First-principles data

formula & symmetry & case & method & result \\
\hline
SnGe3C2 & P3m1, No. 156 & - & OFR2 & DOS near EF (about ±0.2 eV) 0.117 states/eV per atom \\
MgHfRh4Zn2 & P4/mmm, No. 123 & - & r²SCAN & DOS near EF (about ±0.2 eV) 0.340 states/eV per atom \\
Nb2W2C3 & Imm2, No. 44 & - & HSE06 & DOS near EF (about ±0.2 eV) 0.333 states/eV per atom \\
NbWSiC3 & P3m1, No. 156 & biaxial ε∥ = -0.8%, (10-10) plane & r2SCAN-L & DOS near EF (about ±0.2 eV) 0.428 states/eV per atom; strain energy per atom 2.367 meV/atom; average in-plane stress (tensile positive) -3.590 GPa \\